Computed values

We ran r2SCAN meta-GGA on orthorhombic CaZnAl in Imm2 and found that its resistivity–mean free path product along the worst axis is 23.3 ×10⁻¹⁶ Ω m².
We ran r2SCAN shifted to the HSE06 gap on monoclinic Na₂SnTeO₆ in P2₁/c and found that its n_∞ is 1.90, its ε_∞ is 3.63, its refractive index n (λ = 589 nm) is 1.96, its zero-frequency electronic birefringence Δn(0) is 0.001, its birefringence Δn at 589 nm is 0.001 and its V-number is 23.
We ran r2SCAN+rVV10 on monoclinic C₁₂H₁₆N₄NiO₄S in C2/c and found that its atomic volume is 9.3 Å³ per atom.
We ran r2SCAN meta-GGA on Ca2YbRuO6 in P21/c and found that its Yb spin moment magnitude (with SOC) is 0.83 μ_B and its Ru spin moment magnitude (with SOC) is 1.58 μ_B.